Calculated properties

compound	case	method	⟨d(Al–O)⟩ over 4 O neighbors of the defect Al [angstrom]	total magnetic moment (spin contribution) [Bohr magnetons]
A-La2O3	complex formed by an Al atom occupying a La lattice site and a Hf atom occupying a La lattice site, charge +1, C1 but nearly Cs symmetry	r2SCAN	1.804	0